{"formula": "wolfram", "sg": "Im-3m", "case": "manganese impurity atom on the (110) facet, unreconstructed vicinal (5 4 -1) surface, steps along [1-11], terrace width 11.6 Å, one Mn per 8.2 Å of step length, Mn substituting for a step-edge W atom", "xc": "r2SCAN+rVV10 on rescaled PBEsol geometries", "remark": "relaxed with another moment than this method's", "Mn magnetic moment [μ_B]": 3.3}